Computed values

Crystal; Space group; Theory; Remark; Surface energy [J/m2]
(110)-oriented cubic Ir3Sn7 surface; Im-3m; DFT-r2SCAN; -; 0.84
(100)-oriented cubic Zr3CdN surface; Pm-3m; DFT-r2SCAN; -; 1.69
(10-1)-oriented monoclinic Ag2MgGeO4 surface; Pc; DFT-r2SCAN; may be polar; 0.94
(100)-oriented cubic MgHfCo4 surface; F-43m; DFT-r2SCAN; -; 2.20